Calculated properties

Formula & Symmetry & System & Theory & Remark & Result \\
\hline
Ga$_{3}$Rh$_{4}$Sc & R$\bar{3}$m & substitutional nickel on the rhodium site (8-fold site), 1 in 16 & DFT-r2SCAN & - & N(E) within ~0.4 eV of E$_{F}$ 0.348 states/eV per atom \\
CuGe$_{4}$Zr$_{2}$ & Cmcm & - & DFT-HSE06 & - & N(E) within ~0.4 eV of E$_{F}$ 0.237 states/eV per atom \\
Ga$_{4}$Zr$_{5}$ & P6$_{3}$/mcm & substitutional tantalum on the zirconium site (14-fold site), 1 in 20 & HSEsol & - & N(E) within ~0.4 eV of E$_{F}$ 0.660 states/eV per atom \\
MgMn$_{2}$Pd$_{5}$ & I4/mmm & - & DFT-HSE06 & - & N(E) within ~0.4 eV of E$_{F}$ 0.218 states/eV per atom; maximum spin magnetic moment on a single atom 4.429 μ_B \\
Mo$_{31}$Sr & Fm$\bar{3}$m & - & rev-vdW-DF2 & - & N(E) within ~0.4 eV of E$_{F}$ 0.622 states/eV per atom \\
CuInSn & F$\bar{4}$3m & substitutional gallium on the indium site, 12.5% Ga & DFT-PBEsol & doubtful & N(E) within ~0.4 eV of E$_{F}$ 0.301 states/eV per atom \\
Se$_{4}$Ti$_{3}$ & P6$_{3}$/m & substitutional iodine on the selenium site (4-fold site), 1 in 16 & DFT-HSE06 & - & N(E) within ~0.4 eV of E$_{F}$ 0.374 states/eV per atom \\
rutile vanadium dioxide & P4$_{2}$/mnm & substitutional lead on the vanadium site, 1 in 8 & MS-B86bl & - & N(E) within ~0.4 eV of E$_{F}$ 0.329 states/eV per atom; electron spin polarization in an energy window around E$_{F}$ 97.03 %; net μ$_{spin}$ per cell 7 μ_B; maximum spin magnetic moment on a single atom 1.260 μ_B \\
HfS$_{2}$SnTe$_{2}$ & P3m1 & neutral antisite tin on the hafnium sublattice, 24-atom cell & r2SCAN+rVV10 & - & N(E) within ~0.4 eV of E$_{F}$ 0.241 states/eV per atom \\
V2CoRu & P4/mmm & - & DFT-PBEsol & - & N(E) within ~0.4 eV of E$_{F}$ 1.165 states/eV per atom; electron spin polarization in an energy window around E$_{F}$ 20.48 %; maximum spin magnetic moment on a single atom 1.284 μ_B; enthalpy of mixing ΔH$_{mix}$ from the Pm$\bar{3}$m end members VRu and VCo -6.611 meV per atom \\
BiPt$_{5}$Si & P4/mmm & neutral antisite bismuth on the platinum sublattice (11-fold site), 28-atom cell & r2SCAN+SOC & - & N(E) within ~0.4 eV of E$_{F}$ 0.431 states/eV per atom \\
α′-Ag$_{3}$In & Pm$\bar{3}$m & substitutional gadolinium on the silver site, 1 in 24 & DFT-r2SCAN & - & N(E) within ~0.4 eV of E$_{F}$ 0.319 states/eV per atom; electron spin polarization in an energy window around E$_{F}$ -2.45 %; net μ$_{spin}$ per cell 7.404 μ_B; maximum spin magnetic moment on a single atom 7.241 μ_B \\
CHf$_{2}$Ru$_{6}$ & Fm$\bar{3}$m & - & DFT-r2SCAN & - & N(E) within ~0.4 eV of E$_{F}$ 0.923 states/eV per atom \\
Ga$_{4}$NP$_{2}$Sb & Pmm2 & neutral gallium vacancy (next to 4 P), 32-atom cell & DFT-HSE06 & - & N(E) within ~0.4 eV of E$_{F}$ 0.112 states/eV per atom \\
Br$_{4}$FeMn & R$\bar{3}$m & - & DFT (LDA) & - & N(E) within ~0.4 eV of E$_{F}$ 0.569 states/eV per atom; electron spin polarization in an energy window around E$_{F}$ -97.73 %; maximum spin magnetic moment on a single atom 4.473 μ_B \\
CSc$_{4}$Se$_{3}$ & Cmmm & neutral scandium vacancy (13-fold site), 32-atom cell & r2SCAN+SOC & - & N(E) within ~0.4 eV of E$_{F}$ 0.313 states/eV per atom \\
WMo4N5 & P-6m2 & - & SOGGA & - & N(E) within ~0.4 eV of E$_{F}$ 0.563 states/eV per atom \\
PdCu4 & C2/m & Au substituting for Pd, 1 in 6 & optB86b-vdW & - & N(E) within ~0.4 eV of E$_{F}$ 0.315 states/eV per atom \\
Bi$_{2}$PdY$_{6}$ & P31m & neutral bismuth vacancy, 27-atom cell & DFT-r2SCAN & - & N(E) within ~0.4 eV of E$_{F}$ 1.183 states/eV per atom \\
InLa$_{2}$Zn$_{2}$ & P4/mbm & neutral native lanthanum interstitial, 30-atom cell & DFT-r2SCAN & - & N(E) within ~0.4 eV of E$_{F}$ 0.739 states/eV per atom \\
CrInO$_{2}$ & R$\bar{3}$m & substitutional cobalt on the chromium site, 1 in 7 & DFT-PBEsol & doubtful: the moment doesn't fit the electron count, so bands are partly filled on this k-mesh & N(E) within ~0.4 eV of E$_{F}$ 0.354 states/eV per atom; electron spin polarization in an energy window around E$_{F}$ 67.64 %; net μ$_{spin}$ per cell 17.25 μ_B; maximum spin magnetic moment on a single atom 2.440 μ_B \\
CuIr$_{2}$Zn$_{5}$ & I4/mmm & - & DFT-r2SCAN & doubtful & N(E) within ~0.4 eV of E$_{F}$ 0.325 states/eV per atom \\
Pd$_{3}$S & Cmcm & substitutional phosphorus on the sulfur site, 1 in 8 & DFT-HSE06 & - & N(E) within ~0.4 eV of E$_{F}$ 0.308 states/eV per atom \\
BaPSc & P4/nmm & - & DFT-HSE06 & - & N(E) within ~0.4 eV of E$_{F}$ 0.594 states/eV per atom \\